First-principles data

- Sc4Au3In (R-3m), neutral Au vacancy (14-fold site), 32-atom cell, from the pure elements: PET-OMat-S (machine-learned potential) ΔEf 2.20 eV